2H-aluminum nitride, Si incorporated on the Al sublattice adjacent to Ca incorporated on the Al sublattice, lowest-energy configuration for each charge state / DD-r²SCAN (remark: not checked against measurements) / transition level ε(+1/0) measured from the VBM 1.22 eV / pressure derivative of the (+1/0) level position above the valence-band maximum 1 meV/GPa / d[E$_C$ − ε(+1/0)]/dP 43 meV/GPa